formula & space group & case & method & remark & result \\
\hline
MgZnSe2 & P-4m2 & Ga on Zn's site, an ordered alloy, in the growth that favours it most, with chemical potentials relative to the elements of 0 eV for Ga and -0.31 eV for Zn & r2SCAN+rVV10 with HSE06 band edges & not checked against measurements & formation energy with Fermi level at valence band top (charge +1) -1.48 eV; formation energy with Fermi level at valence band top (charge -1) 3.89 eV; formation energy with Fermi level in mid gap -0.01 eV \\
cubic cadmium sulfide & F$\bar{4}$3m & Sc-for-Cd substitution, in the growth that favours it most, with chemical potentials relative to the elements of -3.16 eV for Sc and 0 eV for Cd & r2SCAN with HSE06 band edges + a hydrogenic model with r2SCAN's band mass & not checked against measurements & formation energy with Fermi level at valence band top (charge 0) 1.01 eV \\
stibnite antimony trisulfide & - & interstitial W atom, in the growth that favours it most, with chemical potentials relative to the elements of -1.68 eV for W & r2SCAN+rVV10 with HSE06 band edges & a lower state may be missing; not checked against measurements & formation energy with Fermi level at valence band top (charge -2) 6.75 eV; formation energy with Fermi level at valence band top (charge -3) 8.29 eV; formation energy with Fermi level at valence band top (charge -4) 9.71 eV \\
rhombohedral yttrium oxyfluoride & R$\bar{3}$m & Au-for-Y substitution, in the growth that favours it most, with chemical potentials relative to the elements of 0 eV for Au and -8.27 eV for Y & r2SCAN with HSE06 band edges & an unsure finite-size correction; not checked against measurements & formation energy with Fermi level at valence band top (charge -4) 19.54 eV \\
2H-MoSe2 & P63/mmc & Be on Mo's site, in the growth that favours it most, with chemical potentials relative to the elements of -1.88 eV for Be and -2.27 eV for Mo & r2SCAN+rVV10 with HSE06 band edges & a lower state may be missing; an unsure finite-size correction; not checked against measurements & formation energy with Fermi level at valence band top (charge -4) 8.46 eV \\
α-arsenic telluride & C2/m & Bi-for-As substitution, on the 4i site with 3 Te neighbours at a mean 2.67 Å, in the growth that favours it most, with chemical potentials relative to the elements of -0.66 eV for Bi and 0 eV for As & r2SCAN+rVV10 with HSE06 band edges & not checked against measurements & formation energy with Fermi level at valence band top (charge 0) 0.14 eV; formation energy with Fermi level in mid gap 0.14 eV \\
c-boron nitride & - & Ce-for-B substitution, in the growth that favours it most, with chemical potentials relative to the elements of -2.07 eV for Ce and -1.16 eV for B & r2SCAN with HSE06 band edges & not converged with the cell's size; the defect may not keep this charge in a larger cell; not checked against measurements & formation energy with Fermi level at valence band top (charge -1) 20.76 eV \\
yttrium aluminum garnet (YAG) & - & Ir-for-Y substitution, in the growth that favours it most, with chemical potentials relative to the elements of 0 eV for Ir and -7.94 eV for Y & r2SCAN with HSE06 band edges & not checked against measurements & formation energy with Fermi level at valence band top (charge +2) -1.28 eV; formation energy with Fermi level at valence band top (charge +1) 0.35 eV; formation energy with Fermi level at valence band top (charge 0) 3.19 eV; formation energy with Fermi level at valence band top (charge -1) 6.98 eV; formation energy with Fermi level at valence band top (charge -2) 11.13 eV; formation energy with Fermi level in mid gap 3.19 eV \\
zinc-blende cadmium telluride & F$\bar{4}$3m & interstitial Li atom, in the growth that favours it most, with chemical potentials relative to the elements of -1.25 eV for Li & r2SCAN+rVV10 with HSE06 band edges + a hydrogenic model with r2SCAN's band mass & a lower state may be missing; not checked against measurements & formation energy with Fermi level at valence band top (charge 0) 0.81 eV \\
2H-molybdenum disulfide & - & C-for-Mo substitution, in the growth that favours it most, with chemical potentials relative to the elements of 0 eV for C and -2.97 eV for Mo & r2SCAN+rVV10 with HSE06 band edges & not checked against measurements & formation energy with Fermi level at valence band top (charge +1) 4.94 eV \\
rhombohedral Bi$_3$SbTe$_6$ & R$\bar{3}$m & interstitial Ta atom, an ordered alloy, with the pure elements as reservoirs & DFT-HSE06 & a lower state may be missing; an unsure finite-size correction; a hybrid suits this metal reservoir poorly; not checked against measurements & formation energy with Fermi level at valence band top (charge +5) -0.05 eV \\
rhombohedral bismuth telluride & - & Si-for-Te substitution, on the 6c site with 3 Bi + 2 Te neighbours at a mean 3.36 Å, in the growth that favours it most, with chemical potentials relative to the elements of 0 eV for Si and -0.45 eV for Te & r2SCAN+rVV10 with HSE06 band edges & not checked against measurements & formation energy with Fermi level at valence band top (charge +4) 1.03 eV; formation energy with Fermi level at valence band top (charge +3) 1.45 eV; formation energy with Fermi level at valence band top (charge +2) 1.88 eV; formation energy with Fermi level at valence band top (charge +1) 2.33 eV; formation energy with Fermi level at valence band top (charge 0) 2.12 eV; formation energy with Fermi level at valence band top (charge -1) 2.61 eV \\
cristobalite-like germanium diselenide & I$\bar{4}$2d & interstitial P atom, in the growth that favours it most, with chemical potentials relative to the elements of 0 eV for P & r2SCAN+rVV10 with HSE06 band edges & a lower state may be missing; not checked against measurements & formation energy with Fermi level at valence band top (charge +2) 0.93 eV \\